When the hydrogen-tantalum pair (H_i–Ta_Hf) in HfO2 (space group #29) (charge 0, C1 symmetry) is calculated with r2SCAN meta-GGA, the H-Ta bond distance at the defect site is 1.765 Å and the net spin magnetic moment is 0 μ_B.